First-principles data

bare Ru(10-10) surface, reaction SiMe3(NMe2) → C5H14NSi* + H* (by C-H scission; SiMe3(NMe2) = (dimethylamino)trimethylsilane), 0.92 nm² supercell by r2SCAN+rVV10 (remark: r2SCAN+rVV10's magnetism here may be an artefact) => C–H separation at the saddle point for the bond that breaks 1.49 Å, lower bound on the imaginary frequency of the transition state 817 cm^-1, zero-point energy difference between the transition state and the separated reactants -0.13 eV
bare W(110), reaction SiMe3(NMe2) → C5H14NSi* + H* (by C-H scission; SiMe3(NMe2) = (dimethylamino)trimethylsilane), 1.13 nm² cell by r2SCAN+rVV10 => C–H separation at the saddle point for the bond that breaks 1.39 Å, lower bound on the imaginary frequency of the transition state 943 cm^-1, zero-point energy difference between the transition state and the separated reactants -0.12 eV